amorphous InGaZnO4, O atom (bonded to 1 In and 2 Ga; 3.80 Å from the defect) at interstitial H (charge +1; as a hydroxyl; nearest metals In at 2.4 Å, Zn at 2.5 Å, Zn at 2.6 Å, In at 2.6 Å and Ga at 2.7 Å) | DFT (r2SCAN) (remark: not checked against measurements; a learned potential made the glass; without the cell's charged background, about 0.2 eV higher per unit of positive charge; with the core hole its sign may differ) | initial-state O 1s binding-energy shift (relative to its element's mean in the defect-free film) -0.16 eV | initial-state O 1s binding-energy shift (relative to the same atom without the defect) 0.07 eV
amorphous SiO2 with 4.1 OH/nm², reaction O-H* + MoO2Cl2 → O-MoO2Cl* + HCl at a full inhibitor layer of aniline (bound by aniline + OH* → C6H6N* + H2O; 3.4 per nm²), slab cell with a surface area of 1.45 nm² | r2SCAN+rVV10 (remark: one patch of a glass that a learned potential made; the slab has a lower form) | reacting H-Cl distance at the transition state 1.42 Å | reacting Mo-O distance at the transition state 2.16 Å | reacting O-H distance at the transition state 1.46 Å | reacting Mo-Cl distance at the transition state 2.71 Å
hydroxylated α-Al2O3(0001), with 15.3 bridging OH per nm², Hf atom (bonded to 4 Cl, and to 3 O of the surface) of intact adsorbed HfCl4, coverage 0.73 per nm² | HSE06 ΔSCF on r2SCAN+rVV10 geometries (remark: its lab check passed, but had no case like this; its calibration, in a metal, may not carry over; less sure for a transition metal in a compound) | core-level Hf 4f7/2 binding energy (from the vacuum level of the adsorbate-free surface, calibrated to one measured line) 21.33 eV
a-HfO2 surface terminated by OH (6.7 nm⁻²), with Ru(dmbd)(CO)2 chemisorbed through loss of CO from Ru(dmbd)(CO)3, reaction Ru(dmbd)(CO)2* + H2 → Ru(dmbd)(CO)(H2)* + CO, slab cell with a surface area of 1.19 nm² | r2SCAN+rVV10 (remark: one patch of a glass that a learned potential made; the precursor's own reaction is doubtful) | length of the new Ru-H bond in the product 1.78 Å
thermal atomic layer deposition of Ru on Ru(10-11) from Ru(tmm)(CO)3 and H2O, with the metal precursor dosed first, doses: 10 Pa for 2 s then 100 Pa for 10 s, with 5 s purges, tmm: trimethylenemethane | a mean-field microkinetic model on rev-vdW-DF2 (worse than guessing on published processes) (remark: this model missed its lab check; the model has no sink for the precursor's carbon, so any that stays limits growth; no sign that the precursor is stable; rests on which adsorbates are assumed to crowd each other; the precursor may go on decomposing, so the real window may end far lower; the film may be impure) | highest temperature of the ALD window (scanned from 50 to 400 °C) 400 °C